Computed values

At the PET-MAD-S 1.6 (machine-learned potential) level, Mo₂TaBC (Pmc2₁) shows a θD from the mean sound velocity of 491.0 K.